Simulation summary

compound & case & method & remark & result \\
\hline
SiBr$_{2}$Cl* on the Si-terminated hexagonal MoSi$_{2}$(10-11) surface & - & optB88-vdW//rev-vdW-DF2 & the same calculation in rev-vdW-DF2 missed its lab check; the surface itself rearranges & formation energy relative to HCl(g), SiH$_{4}$(g), HBr(g) and H$_{2}$(g) -3.26 eV \\
cyclo[CH2CH2CHCHCH] adsorbed on Al/Sc-terminated Al3Sc(111) & - & r2SCAN+rVV10//rev-vdW-DF2 & the same calculation in rev-vdW-DF2 missed its lab check & formation energy relative to CH$_{4}$(g) and H$_{2}$(g) 5.18 eV \\
nitrogen substituting for oxygen in amorphous indium gallium zinc oxide (In:Ga:Zn = 2:1:1) & parent site O, CN = 4: Zn 1.97 Å, In 2.16 Å, In 2.18 Å, In 2.26 Å, Fermi level: CBM, references: ½N$_{2}$, ½O$_{2}$ & DFT-r2SCAN & a learned potential made the glass; not checked against measurements, and a related check on crystals missed; a single hole may be bound too weakly; one site in one model & defect formation energy, q = 0 4.88 eV \\
nitrogen substituting for oxygen in amorphous indium gallium zinc oxide (In:Ga:Zn = 1:1:2) & oxygen position formerly bound to zinc at 1.96, 1.97 and 2.12 Å and indium at 2.17 Å, Fermi level at the bottom of the conduction band, relative to half a molecule each of N$_{2}$ and O$_{2}$ & HISS & a learned potential made the glass; not checked against measurements, and a related check on crystals missed; a single hole may be bound too weakly; one site in one model & defect formation energy, q = 0 4.65 eV \\
F-for-O substitution in amorphous Ga-Zn oxide with 1 Ga to every 5 Zn & mean over sites, Fermi level at the conduction band minimum, against ½F$_{2}$ and ½O$_{2}$ & DFT-r2SCAN & a learned potential made the glass; not checked against measurements; some of its traps are shallow in r2SCAN, and may ionise in a larger cell & defect formation energy, q = -1 0.40 eV \\
CHCHCHCHCHC adsorbed on Co(0001) & - & r2SCAN+rVV10//rev-vdW-DF2 & the same calculation in rev-vdW-DF2 missed its lab check; its magnetic state may differ from rev-vdW-DF2's & formation energy relative to CH$_{4}$(g) and H$_{2}$(g) 7.08 eV \\
CH$_{3}$N(CH$_{2}$)CH$_{2}$C(CH$_{3}$)(O)O/Cu(111) adsorption system & - & RPBE//rev-vdW-DF2 & the same calculation in rev-vdW-DF2 missed its lab check & formation energy relative to CH$_{4}$(g), NH$_{3}$(g), H$_{2}$O(g) and H$_{2}$(g) 8.59 eV \\
Mo(C$_{6}$H$_{6}$)/Mo(110) adsorption system & - & optB88-vdW//rev-vdW-DF2 & the same calculation in rev-vdW-DF2 missed its lab check & energy of formation from Mo(s), CH$_{4}$(g) and H$_{2}$(g) 5.02 eV \\
SiH$_{2}$I on Si-terminated CoSi$_{2}$(111) with 6.3 I atoms per nm² preadsorbed & simulation cell of 1.12 nm² in the surface plane & RPBE//rev-vdW-DF2 & the same calculation in rev-vdW-DF2 missed its lab check on clean surfaces & formation energy taking SiH$_{4}$(g), HI(g) and H$_{2}$(g) as reference states 0.36 eV; adsorption energy penalty vs. the clean surface (positive = weaker binding) 1.45 eV \\
CH$_{3}$CH$_{2}$C/Ir(111) adsorption system & - & rev-vdW-DF2 & this method missed its lab check & formation energy relative to CH$_{4}$(g) and H$_{2}$(g) 1.17 eV \\
chlorine-on-oxygen substitutional defect in InGaZnO$_{4}$ (amorphous, low density, 4.75 g/cm³) & Fermi level at the conduction band edge, reference states ½Cl$_{2}$ and ½O$_{2}$, oxygen site with original nearest neighbors Ga (1.82 Å) and In (2.06, 2.11 Å) & HISS & a learned potential made the glass; not checked against measurements; one site in one model; a lower form of another sort isn't counted & defect formation energy, q = +1 2.56 eV \\
CH3N(CH2)CH3 adsorbed on Al/Co-terminated CoAl(110) & - & optB88-vdW//rev-vdW-DF2 & the same calculation in rev-vdW-DF2 missed its lab check & formation energy taking CH$_{4}$(g), NH$_{3}$(g) and H$_{2}$(g) as reference states 2.02 eV \\
indium substituting for hafnium near the interface of amorphous HfO$_{2}$ on amorphous InGaZn$_{4}$O$_{7}$ & 1.1 Å into the amorphous HfO2 from interface 1, at a site bonded to 7 O, Fermi level at the VBM of amorphous InGaZn4O7, against tetragonal In and hcp Hf & HISS & one site in one model; a hybrid's energy for a metal is a doubtful reference; not checked against measurements & formation energy (q = 0) 8.51 eV; formation energy (q = -1) 9.57 eV \\
BHOH/Ru(0001) adsorption system & - & optB88-vdW//rev-vdW-DF2 & the same calculation in rev-vdW-DF2 missed its lab check; a bond is so stretched that an adsorbate may be little more than its pieces & formation energy taking BH$_{3}$(g), H$_{2}$O(g) and H$_{2}$(g) as reference states -3.02 eV \\
Si atom adsorbed on the Al-terminated Al$_{3}$Ta(110) surface & - & optB88-vdW//rev-vdW-DF2 & the same calculation in rev-vdW-DF2 missed its lab check & formation energy relative to SiH$_{4}$(g) and H$_{2}$(g) 0.50 eV \\
AlH(hfac) adsorbed on Rh(111) & hfac: hexafluoroacetylacetonate & RPBE//rev-vdW-DF2 & the same calculation in rev-vdW-DF2 missed its lab check & E$_{f}$ [Al(s)/H$_{2}$O(g)/CH$_{4}$(g)/HF(g)/H$_{2}$(g) references] 9.36 eV \\
V_O near the a-Al$_{2}$O$_{3}$/bixbyite-In$_{2}$O$_{3}$(001) interface & 1.2 Å into the amorphous Al2O3 from interface 1, at a site bonded to 2 Al + 1 In, Fermi level at the VBM of bixbyite In2O3, against O2 molecules & DFT-HSE06 & one site in one model; a lower structure may be missing; not checked against measurements & formation energy (q = +2) -2.24 eV \\
C$_{2}$H$_{5}$(ads) on Ti$_{5}$Si$_{3}$(0001) with Si/Ti termination & - & rev-vdW-DF2 & this method missed its lab check; the program warned about an electronic state & formation energy relative to CH$_{4}$(g) and H$_{2}$(g) -0.22 eV \\
ring-C6 adsorbed on Al-terminated Al3Ti(110) & ring-C6: a ring of bare carbon atoms & rev-vdW-DF2 & this method missed its lab check; the surface itself rearranges & formation energy relative to CH$_{4}$(g) and H$_{2}$(g) 10.54 eV \\
SiH$_{3}$SiH$_{2}$SiH$_{2}$ on CsCl-type RuSi(110) terminated by both Ru and Si & - & optB88-vdW//rev-vdW-DF2 & the same calculation in rev-vdW-DF2 missed its lab check; an adsorbate has partly split & formation energy relative to SiH$_{4}$(g) and H$_{2}$(g) -2.93 eV \\
N-for-O substitution in amorphous Ga-Zn oxide with 5 Ga to every 1 Zn & in place of an O atom that had three Ga neighbors at 1.79, 1.88 and 1.91 Å, Fermi level at the bottom of the conduction band, with 1/2 N$_{2}$ and 1/2 O$_{2}$ as references & DFT-r2SCAN & a learned potential made the glass; not checked against measurements, and a related check on crystals missed; one site in one model & defect formation energy, q = +1 6.28 eV; defect formation energy, q = -1 3.12 eV \\
near-interfacial V_O in an amorphous HfO$_{2}$/In$_{2}$O$_{3}$ bilayer, both layers amorphous & 0.3 Å from interface 2 in a-In$_{2}$O$_{3}$, coordinated by 2 Hf and 2 In, E$_{F}$ at the a-In$_{2}$O$_{3}$ VBM, chemical potential referenced to O$_{2}$ molecules & DFT-r2SCAN & one site in one model; the defect moves or rebonds away from this site; not converged with the cell's size; a lower structure may be missing; not checked against measurements & formation energy (q = +2) -0.78 eV \\
Ni(dmap) adsorbed on Al/Ni-terminated NiAl(110) & dmap: 1-dimethylamino-2-propoxide & optB88-vdW//rev-vdW-DF2 & the same calculation in rev-vdW-DF2 missed its lab check & E$_{f}$ [Ni(s)/CH$_{4}$(g)/H$_{2}$O(g)/NH$_{3}$(g)/H$_{2}$(g) references] 3.20 eV \\
Rh(C$_{2}$H$_{5}$)F(ads) on RhAl(110) with Al/Rh termination & - & RPBE//rev-vdW-DF2 & the same calculation in rev-vdW-DF2 missed its lab check & formation energy (reference phases: Rh(s), CH$_{4}$(g), HF(g), H$_{2}$(g)) 2.02 eV \\